{"compound": "C dangling bond (backed by three Si, a C adatom over a second-layer C) near the interface of SiO2 on the polar faces of 4H-SiC (model 2)", "system": "0.4 Å into the amorphous SiO2 from interface 1, the Si face, (0001), of 4H-SiC against SiO2", "method": "HISS", "remark": "one site in one model; one charge is only metastable; the same calculation in HSE06 missed its lab check", "transition level above valence band of 4H-SiC (0/-1) [eV]": 3.91}